Computed values

TiAlLaSrO6 (R3), O vacancy (V_O)
functional: r2SCAN, against HSE06's band edges
EC − ED of the O vacancy: 0.67 eV
min(ET − EV, EC − ET) for the deepest defect level: 1.09 eV

SnHf3O8 (P2/c), O vacancy (V_O)
functional: r2SCAN, against HSE06's band edges
EC − ED of the O vacancy: 2.91 eV
min(ET − EV, EC − ET) for the deepest defect level: 2.91 eV
acceptor level above the VBM: 4.58 eV

TiMg2O4 (P2/c), O vacancy (V_O)
functional: r2SCAN, against HSE06's band edges
EC − ED of the O vacancy: 0.97 eV
min(ET − EV, EC − ET) for the deepest defect level: 1.30 eV

alpha-Li2O, O vacancy (V_O)
functional: r2SCAN, against HSE06's band edges
EC − ED of the O vacancy: 2.86 eV
min(ET − EV, EC − ET) for the deepest defect level: 2.86 eV